According to DFT (r2SCAN), Sc5TiGa6 (space group C2/m) has an EFG tensor eigenvalue V_zz for Ti of 0.73 ×10²¹ V/m², an asymmetry parameter of the electric field gradient at Ti of 0.96, a Ti quadrupolar coupling magnitude of 4.37 MHz and a frequency of the uppermost Ti NQR line of 0.844 MHz.